Calculated properties

formula; space group; method; result
V2SiO4; Fd-3m; r2SCAN+U shifted to the HSE06 gap; "threshold energy for direct absorption of 10 per micrometer 3.70 eV; direct-transition absorption coefficient α(589 nm) 0.00 per μm; photovoltaic efficiency limit of a 0.5 μm film from direct optical transitions 3.2 %"
Li6GeI8; Fm-3m; r2SCAN+rVV10 shifted to the HSE06 gap; "threshold energy for direct absorption of 10 per micrometer 3.72 eV; direct-transition absorption coefficient α(589 nm) 0.00 per μm; photovoltaic efficiency limit of a 0.5 μm film from direct optical transitions 0.7 %"
Na3Np2TiS6; C2/m; r2SCAN shifted to the HSE06 gap; "threshold energy for direct absorption of 10 per micrometer 1.30 eV; photovoltaic efficiency limit of a 0.5 μm film from direct optical transitions 22.9 %"
Li6OsO6; R-3; r2SCAN shifted to the HSE06 gap; "threshold energy for direct absorption of 10 per micrometer 1.48 eV; photovoltaic efficiency limit of a 0.5 μm film from direct optical transitions 24.5 %"
Rb4LaNp3O12; Im-3m; r2SCAN shifted to the HSE06 gap; "threshold energy for direct absorption of 10 per micrometer 3.24 eV; direct-transition absorption coefficient α(589 nm) 0.00 per μm; photovoltaic efficiency limit of a 0.5 μm film from direct optical transitions 4.1 %"
K9Fe2S7; P213; r2SCAN+rVV10 shifted to the HSE06 gap; "threshold energy for direct absorption of 10 per micrometer 3.87 eV; direct-transition absorption coefficient α(589 nm) 0.00 per μm; photovoltaic efficiency limit of a 0.5 μm film from direct optical transitions 3.3 %"
Fr2MnF6; Fm-3m; r2SCAN+U shifted to the HSE06 gap; "threshold energy for direct absorption of 10 per micrometer 6.40 eV; direct-transition absorption coefficient α(589 nm) 0.00 per μm; photovoltaic efficiency limit of a 0.5 μm film from direct optical transitions 0.0 %"
CuF3; Im-3; r2SCAN shifted to the HSE06 gap; "threshold energy for direct absorption of 10 per micrometer 3.82 eV; direct-transition absorption coefficient α(589 nm) 0.00 per μm; photovoltaic efficiency limit of a 0.5 μm film from direct optical transitions 0.3 %"
Na6PbBr8; Fm-3m; r2SCAN+rVV10 shifted to the HSE06 gap; "threshold energy for direct absorption of 10 per micrometer 4.83 eV; direct-transition absorption coefficient α(589 nm) 0.00 per μm; photovoltaic efficiency limit of a 0.5 μm film from direct optical transitions 0.0 %"
BaCu3Ti4O12; Im-3; r2SCAN shifted to the HSE06 gap; "threshold energy for direct absorption of 10 per micrometer 3.58 eV; direct-transition absorption coefficient α(589 nm) 0.00 per μm; photovoltaic efficiency limit of a 0.5 μm film from direct optical transitions 1.3 %"
Ba2PmUO6; Fm-3m; r2SCAN+U shifted to the HSE06 gap; "threshold energy for direct absorption of 10 per micrometer 5.90 eV; direct-transition absorption coefficient α(589 nm) 0.00 per μm; photovoltaic efficiency limit of a 0.5 μm film from direct optical transitions 0.0 %"
CsBe2H5; P4132; r2SCAN shifted to the HSE06 gap; "threshold energy for direct absorption of 10 per micrometer 6.64 eV; direct-transition absorption coefficient α(589 nm) 0.00 per μm; photovoltaic efficiency limit of a 0.5 μm film from direct optical transitions 0.0 %"